Simulation summary

In2Ge2O5 [P-3m1] | RPA@r2SCAN | formation energy -1.13 eV atom⁻¹
Pb2ZnReO6 [I4/m] | DFT-PBEsol | formation energy -1.40 eV atom⁻¹
Hf3S4Te2 [P-3m1] | rev-vdW-DF2 | formation energy -1.41 eV atom⁻¹
GaPO4 [P6_222] | DFT-HSE06 | formation energy -2.28 eV atom⁻¹ [experimental value: GaPO4 (trigonal, P3121): formation enthalpy -1413 kJ/mol]
Cr3PtN [P-4m2] | DFT-HSE06 (remark: doubtful: it includes the strain energy of another functional's geometry) | formation energy -0.37 eV atom⁻¹
YHfNO2 [I2_12_12_1] | DFT-PBEsol | formation energy -2.96 eV atom⁻¹
FeIr7 [Fm-3m] | DFT-HSE06 | formation energy -0.12 eV atom⁻¹
ScSbLa2O6 [R3] | MACE-MPA-0 (machine-learned potential) | formation energy -3.01 eV atom⁻¹
Rb2ZnCdAs2 [P-4m2] | PBEsol+D3(BJ) (remark: doubtful: it includes the strain energy of another functional's geometry) | formation energy -0.37 eV atom⁻¹
Zr3Se4Te2 [C2/m] | DFT (LDA) (remark: doubtful: it includes the strain energy of another functional's geometry) | formation energy -1.22 eV atom⁻¹
Co3Pt2Pd2Ni [P-4m2] | DFT-PBEsol | formation energy -0.01 eV atom⁻¹
Ti2TaMn [I4/mmm] | DFT-r2SCAN (remark: doubtful: it includes the strain energy of another functional's geometry) | formation energy -0.01 eV atom⁻¹